First-principles data

Formula  Space group  Theory  Remark  Highest optical phonon frequency at Γ [cm-1]
InGaSSe  R3m  SevenNet-0+D3(BJ) (machine-learned potential)  without LO-TO splitting  275